Computed values

Formula, Symmetry, Case, Functional, Remark, Result
C2 Li1 Lu1 O6, R-3, "cadmium-for-lutetium substitution, substitution level 1/4", HSE12, -, theoretical widest gap near the Fermi level 6.390 eV; theoretical gap between filled and empty levels 0.000 eV; net spin moment of the cell 1 μB; largest spin moment on one atom 0.092 μB
Ga3AlP2As2, Fmm2, "neutral Ga vacancy (site 1 of 2), 32-atom cell, from the pure elements", r²SCAN, -, defect formation energy 4.3 eV
Se4 Ti5, I4/m, "carbon-for-selenium substitution, substitution level 1/12", r²SCAN, -, lattice constant a 9.648 Å; lattice constant c 3.479 Å; mean distance from the doped site to its 6 nearest neighbours 2.211 Å; change in volume per atom -1.135 %
Ag1 Cu1 V3, Fmm2, -, vdW-DF-cx, -, density of states within about 0.4 eV of the Fermi level 0.831 states/eV per atom
W6Mo3Cr3C7N5, P1, -, r²SCAN, "doubtful: the cells may be in different spin or electronic states, so their differences needn't come from the stated change", density of states within about 0.4 eV of the Fermi level 0.322 states/eV per atom; energy of mixing from W2MoCrN4 and W2MoCrC4 in the P-62m structure -37.67 meV/atom
Cd1 Rb1 Se2 Tl1, C2/m, "(010) face, slab thickness = 6.6 Å", PBEsol+D3(BJ), -, electron affinity 2.3 eV
F4 In1 K3, R3m, -, r²SCAN, -, density 3.247 g/cm³; mean distance to the nearest neighbour 2.468 Å; lattice constant a 7.695 Å; lattice constant c 9.218 Å; mean distance from K to its 6 nearest neighbours 2.737 Å
ordered Ga0.25Al0.75As0.75Sb0.25, P3m1, "(11-20) face, slab thickness = 6.1 Å", r²SCAN, -, electron affinity 4.5 eV
ordered Sn0.25Ge0.75S0.5Te0.5, Pm, -, HSE06, -, theoretical widest gap near the Fermi level 0.655 eV; theoretical gap between filled and empty levels 0.655 eV
Al7 Ge1 In4 P12, P1, middle dopant–dopant configuration, SOGGA, -, theoretical widest gap near the Fermi level 0.819 eV; theoretical gap between filled and empty levels 0.246 eV
Co4Pd2Ni, R3m, "(11-20) surface, 3.9 Å film", PBEsol, -, mean distance to the nearest neighbour 2.346 Å; distance between the film's outermost nuclei 2.787 Å; shortest distance between two atoms 2.177 Å
ordered In0.5Al0.5S, I4/mcm, "(100) face, slab thickness = 11.7 Å", r²SCAN, -, mean distance to the nearest neighbour 2.388 Å; distance between the film's outermost nuclei 10.11 Å; shortest distance between two atoms 2.256 Å
F6 In2 Ti1, C2/m, "(010) face, slab thickness = 3.8 Å", HSE06+BSE, -, binding energy of the lowest direct exciton 2.549 eV; energy of the lowest bright exciton 1.407 eV
ordered Cd0.5Zn0.5S0.5Se0.5, Pmn21, "(100) face, slab thickness = 14.2 Å", r²SCAN, -, surface energy 0.4 J/m2
Al3 P1 Sb2, P3m1, "silicon-for-phosphorus substitution (site 2 of 2), substitution level 1/8", PBEsol, -, substitution energy 1.5 eV
ordered Mg0.2Zn0.8Se0.8Te0.2, Imm2, "(100) face, slab thickness = 8.2 Å", r2SCAN+D4, doubtful: it includes the strain energy of another functional's geometry, surface energy 0.5 J/m2
C1 Fe1 Y2 Zn1, P4/mmm, "copper-for-iron substitution, substitution level 1/6", PBEsol, -, density of states within about 0.4 eV of the Fermi level 0.550 states/eV per atom
Au1 Cr1 Pd2, P4/mmm, -, r2SCAN+rVV10, -, density of states within about 0.4 eV of the Fermi level 0.860 states/eV per atom; spin polarisation near the Fermi level 58.53 %; largest spin moment on one atom 3.630 μB
BaOsF6, R-3m, "(11-20) surface, 3.8 Å film", PBEsol, -, net moment 0.2 μB/atom
Al7 As4 P3, R3m, "neutral arsenic antisite on the aluminum site (site 1 of 7), relative to the pure elements, supercell of 42 atoms", r²SCAN, -, defect formation energy 2.9 eV
alpha-nickel molybdate, C2/m, "gallium-for-nickel substitution (site 1 of 2), substitution level 1/4", TASK, -, net spin moment of the cell 4.986 μB; largest spin moment on one atom 1.662 μB
ordered Hf0.5Zr0.25Ti0.25Te2, -, "neutral tellurium monovacancy (next to 2 Hf and 1 Ti) in a sheet, 36-atom simulation cell", PBEsol, -, work function 4.7 eV
ordered Sc0.4In0.4Ga0.2N, R3m, -, HSE06, -, energy of formation -0.7 eV/atom
Li2 N2 Ti1, P-3m1, "(11-20) face, slab thickness = 4.6 Å", LDA, -, electron affinity 3.3 eV